Simulation summary

DFT (r2SCAN) predicts that Sr3Lu4O9 in R32, rhombohedral has a mass density of 7.50 g cm⁻³, an energy relative to competing phases of 68 meV per atom and an E_coh of 6.50 eV per atom. DFT (r2SCAN) predicts that Na7Al3O8 in P-1 has a mass density of 2.68 g cm⁻³, an energy relative to competing phases of -9 meV per atom and an E_coh of 4.65 eV per atom. DFT (r2SCAN) predicts that La2(CN2)3 in C2/m, monoclinic has a mass density of 4.00 g cm⁻³, an energy relative to competing phases of -335 meV per atom and an E_coh of 6.33 eV per atom. DFT (r2SCAN) predicts that LaYN2 in P4/mmm has a mass density of 6.33 g cm⁻³, an energy relative to competing phases of 101 meV per atom, an E_coh of 6.05 eV per atom and a total DOS at the Fermi energy of 0.02 per eV per atom. DFT (r2SCAN) gives Cu2GaBSe4 in I-4, tetragonal a mass density of 5.63 g cm⁻³, an energy relative to competing phases of 36 meV per atom and an E_coh of 3.74 eV per atom. DFT (r2SCAN) predicts that Heusler Fe2MnSi has a mass density of 7.49 g cm⁻³, an energy relative to competing phases of 85 meV per atom, an E_coh of 4.49 eV per atom and a total DOS at the Fermi energy of 0.58 per eV per atom. r2SCAN+rVV10 gives LaCuSb2 in P4/nmm, tetragonal a mass density of 7.48 g cm⁻³, an energy relative to competing phases of -15 meV per atom, an E_coh of 4.33 eV per atom and a total DOS at the Fermi energy of 0.35 per eV per atom. DFT (r2SCAN) gives Ca2LaAu3 in Cmmm, orthorhombic a mass density of 9.10 g cm⁻³, an energy relative to competing phases of 36 meV per atom, an E_coh of 3.90 eV per atom and a total DOS at the Fermi energy of 0.59 per eV per atom. DFT (r2SCAN) gives LiNb2O5 in Cmcm, orthorhombic a mass density of 4.52 g cm⁻³, an energy relative to competing phases of 50 meV per atom, an E_coh of 6.33 eV per atom and a total DOS at the Fermi energy of 0.14 per eV per atom. DFT (r2SCAN) gives orthorhombic Ba2SiO4 a mass density of 5.44 g cm⁻³, an energy relative to competing phases of -76 meV per atom and an E_coh of 6.14 eV per atom. In experiments on it, the density is 5.48 g/cm³ (Eu2+-activated phosphor). DFT (r2SCAN) gives SrAu2Zn3 in P6/mmm, hexagonal a mass density of 9.65 g cm⁻³, an energy relative to competing phases of 31 meV per atom, an E_coh of 2.63 eV per atom and a total DOS at the Fermi energy of 0.41 per eV per atom. DFT (r2SCAN) predicts that MnFeAl4 in P4/mmm, tetragonal has a mass density of 4.54 g cm⁻³, an energy relative to competing phases of 35 meV per atom, an E_coh of 3.93 eV per atom and a total DOS at the Fermi energy of 0.21 per eV per atom. DFT (r2SCAN) predicts that Ni6GeSi in P4/mmm has a mass density of 8.78 g cm⁻³, an energy relative to competing phases of 0 meV per atom, an E_coh of 4.90 eV per atom and a total DOS at the Fermi energy of 0.52 per eV per atom. DFT (r2SCAN) gives Y4GaN3 in P63/mmc a mass density of 5.64 g cm⁻³, an energy relative to competing phases of 83 meV per atom, an E_coh of 5.79 eV per atom and a total DOS at the Fermi energy of 0.22 per eV per atom. DFT (r2SCAN) gives HgCd2O3 in R-3m, rhombohedral a mass density of 8.68 g cm⁻³, an energy relative to competing phases of 7 meV per atom and an E_coh of 2.83 eV per atom. DFT (r2SCAN) gives TiNiCu in I4mm, tetragonal a mass density of 7.46 g cm⁻³, an energy relative to competing phases of -23 meV per atom, an E_coh of 4.72 eV per atom and a total DOS at the Fermi energy of 0.43 per eV per atom.